r2SCAN+rVV10 run on PtSeS on MoSe2 finished: interlayer binding energy = 16.3 meV/Å², interfacial distance = 3.39 angstrom, interface dipole = 0.160 eV